Calculated properties

- ordered In0.5Ga0.5N (space group Cc), neutral missing N atom (site 2 of 4), 32-atom cell, from the pure elements: r2SCAN formation enthalpy 3.11 eV
- ordered In0.2Ga0.8As0.2Sb0.8 (space group Cm), neutral missing Ga atom (site 2 of 4), 30-atom cell, from the pure elements: SCAN+rVV10 (remark: doubtful: it includes the strain energy of another functional's geometry) formation enthalpy 2.12 eV